| Crystal | Space group | observed | Functional | Total (electronic + ionic) dielectric constant |
|---|---|---|---|---|
| KLiBeF4 | P63 | - | r2SCAN+rVV10 | 5 |
| K3Ag2Cl5 | Imm2 | - | DFT-r2SCAN | 7 |
| calcium metaniobate | P-3 | CaNb2O6 (Pbcn): static permittivity 22.8 (298 K, component 11, at 5-500 kHz) | DFT-HSE06 | 20 |
| Pb4MgIn2O8 | P-1 | - | DFT-r2SCAN | 17 |
| CsRb2LuF6 | P21/c | - | DFT-r2SCAN | 9 |
| Ga3IrSeS2 | Cm | - | r2SCAN+rVV10 | 15 |
| lanthanum copper oxytelluride | P4/nmm | - | DFT-r2SCAN | 19 |
| NaAgBr2 | P4/mmm | - | DFT-r2SCAN | 10 |
| LaSBr | P21/c | - | r2SCAN+D4 | 12 |
| CsNiTlAs2 | Cmcm | - | r2SCAN+rVV10 | 23 |
| Na3CaW4O7N5 | P1 | - | r2SCAN+rVV10 | 54 |
| RbTlWO4 | C2/m | - | DFT-r2SCAN | 12 |